First-principles data

Compound  Symmetry  System  Functional  Ionization potential (IP) [eV]
(11-20)-oriented rhombohedral As2In5N2P surface  #160  5.9 Å film  DFT (r2SCAN)  5.18